Simulation summary

We ran RPBE on C at the asymmetric 61.9° grain boundary (1 -5 5)/(-7 -1 1) (Σ17) in bcc Mo (lowest configuration found in the search, areal density 5.64 solute atoms/nm²) (remark: not checked against measurements; a lower structure may exist) and found that its average segregation energy per solute atom, referenced to the solute's most stable site in bulk Mo (negative = bound) is -1.88 eV.